Computed values

MgP4 [P2_1/c, No. 14] was studied in r²SCAN, where its calculated E_g^dir equals 0.91 eV.